Formula; Case; Method; Remark; Result
Si–Si oxidation reaction between the HO2⁻ anion and the SiF3–SiH2SiH3 molecular cluster model of silicon in water; 3 further explicit waters, etchant at 1 mol/L, multistep oxidation; r2SCAN-D4/SMD//B3LYP-D4; this method missed its lab check; "Gibbs energy of the fourth transition state relative to the separated reactants (2 Si-O bonds form, Si-Si breaks, O-O breaks and H transfer, 25 °C) -61.0 kJ/mol; Gibbs free energy of the product complex relative to the separated reactants at 25 °C -584.3 kJ mol⁻¹"
the aqueous cleavage of the Si-N bond of Si(NH2)3-NH2 (a cluster model of silicon nitride) by NH3; 3 further explicit waters, etchant at 1 mol/L, associative path; LC-ωPBE-D3(BJ)/SMD//B3LYP-D4; "this method missed its lab check; in ωB97M-V/SMD it lies below a neighboring minimum, so is no barrier from that side"; relative Gibbs energy of TS4 (Si-N bond breaking, 25 °C, separated reactants set to zero) 53.3 kJ mol⁻¹
breaking of the Si-O bond in a cluster model of SiO2, Si(OSiH3)3-OH, on reaction with NH3 in the aqueous phase; 3 further explicit waters, etchant at 1 mol/L, associative path; PBE0-D3(BJ)/SMD//B3LYP-D4; this method missed its lab check; "relative Gibbs energy of TS4 (Si-O bond breaking, 25 °C, separated reactants set to zero) 101.0 kJ mol⁻¹; Gibbs free energy of the product complex relative to the separated reactants at 25 °C 68.3 kJ mol⁻¹"
aqueous reaction of water with the SiO2 model cluster SiF3-OSi(OH)3 that breaks the Si–O bond; 4 further explicit waters, in pure water, associative path; LC-ωPBE-D3(BJ)/SMD//B3LYP-D4; this method missed its lab check; "relative Gibbs energy of TS4 (Si-O bond breaking, 25 °C, separated reactants set to zero) 40.2 kJ mol⁻¹; Gibbs free energy of the product complex relative to the separated reactants at 25 °C 16.6 kJ mol⁻¹"
the aqueous cleavage of the Si-N bond of Si(NH2)2(OH)-NHSiH3 (a cluster model of silicon nitride) by water (helped by H2SO4); 3 further explicit waters, etchant at 1 mol/L, its parts already together, associative path; r2SCAN-D4/SMD//B3LYP-D4; this method missed its lab check; "Gibbs free energy of the fourth transition state (H transfer) relative to the separated reactants at 25 °C -68.7 kJ mol⁻¹; free energy ΔG of the fourth reaction intermediate referenced to infinitely separated reactants (adduct, 25 °C) -62.9 kJ mol⁻¹"
combined attack of H3PO4(aq) and H3O⁺(aq) that cleaves the Si–N bond in silicon nitride modeled as the cluster Si(NH2)2(OH)-N(SiH3)2; 3 further explicit waters, etchant at 1 mol/L, its parts already together, associative path; ωB97M-V/SMD//B3LYP-D4; this method missed its lab check; "Gibbs free energy of the fourth transition state (H transfer) relative to the separated reactants at 25 °C -29.9 kJ mol⁻¹; free energy ΔG of the fourth reaction intermediate referenced to infinitely separated reactants (adduct, 25 °C) -71.7 kJ mol⁻¹; relative free energy ΔG of the Si–N bond-breaking transition state TS5 at 25 °C (separated reactants taken as zero) -54.1 kJ mol⁻¹; Gibbs free energy of the product complex relative to the separated reactants at 25 °C -111.9 kJ mol⁻¹"
the aqueous cleavage of the Si-Si bond of SiF3-Si(SiH3)2GeH3 (a cluster model of SiGe) by HF2⁻; 3 further explicit waters, etchant at 1 mol/L, associative path; PBE0-D3(BJ)/SMD//B3LYP-D4; "this method missed its lab check; in ωB97M-V/SMD it lies below a neighboring minimum, so is no barrier from that side"; Gibbs free energy of the fourth transition state (H transfer) relative to the separated reactants at 25 °C -3.5 kJ mol⁻¹
H3O⁺-mediated hydrolytic rupture of the Ge–N bond of the oxidized germanium nitride surface model GeF3-NH2 in aqueous acid; 3 further explicit waters, etchant at 1 mol/L, associative path; DLPNO-CCSD(T)/CBS//B3LYP-D4 plus ωB97M-V/SMD solvation; this method missed its lab check; "free energy of transition state TS4 relative to the separated reactants, Ge-N cleavage and transfer of 2 H, 25 °C 55.4 kJ mol⁻¹; Gibbs free energy of the product complex relative to the separated reactants at 25 °C -42.8 kJ mol⁻¹"
combined attack of H3PO4(aq) and H3O⁺(aq) that cleaves the Si–N bond in silicon nitride modeled as the cluster Si(NH2)2F-N(SiH3)2; 3 further explicit waters, etchant at 1 mol/L, its parts already together, associative path; LC-ωPBE-D3(BJ)/SMD//B3LYP-D4; "this method missed its lab check; in ωB97M-V/SMD it lies below a neighboring minimum, so is no barrier from that side"; Gibbs free energy of the fourth transition state (H transfer) relative to the separated reactants at 25 °C -96.7 kJ mol⁻¹
hydrolytic Si–O bond cleavage in the gallium silicate cluster SiF3-OGa(OH)2(H2O) with aqueous H3O⁺ as the acid; 3 further explicit waters, etchant at 1 mol/L, associative path; LC-ωPBE-D3(BJ)/SMD//B3LYP-D4; "this method missed its lab check; includes the metal's uptake of water; the metal may hold too few waters; forms with a further bridge, which can be much lower, were left out"; "ΔG(TS4) vs. separated reactants (Si-O breaks, H transfer, 25 °C) 30.0 kJ mol⁻¹; Gibbs free energy of the product complex relative to the separated reactants at 25 °C -4.8 kJ mol⁻¹"
the aqueous cleavage of the Sn-O bond of Sn(OH)3-OSn(OH)3 (a cluster model of SnO2) by H3PO4; no further explicit waters, etchant at 1 mol/L, a path on which the metal first binds the new group; ωB97M-V/SMD//B3LYP-D4; "this method missed its lab check; in ωB97M-V/SMD it lies below a neighboring minimum, so is no barrier from that side; includes the metal's uptake of water; the metal may hold too few waters; forms with a further bridge, which can be much lower, were left out"; relative Gibbs energy of TS4 (Sn-O bond breaking, 25 °C, separated reactants set to zero) -11.9 kJ mol⁻¹
aqueous cleavage of the Si-O bond of the silicon oxynitride cluster model Si(NH2)3-OSiH3 by HF with H3PO4; 3 further explicit waters, etchant at 1 mol/L, its parts already together, associative path; LC-ωPBE-D3(BJ)/SMD//B3LYP-D4; this method missed its lab check; "free energy of the fourth TS referenced to the isolated reactants, Si-O forming, H transferred, T = 25 °C -45.3 kJ mol⁻¹; free energy ΔG of the fourth reaction intermediate referenced to infinitely separated reactants (adduct, 25 °C) -147.4 kJ mol⁻¹; Gibbs energy of the fifth transition state relative to the separated reactants (Si-O breaks and 2 H transfers, 25 °C) -45.1 kJ/mol; Gibbs free energy of the product complex relative to the separated reactants at 25 °C -90.3 kJ mol⁻¹"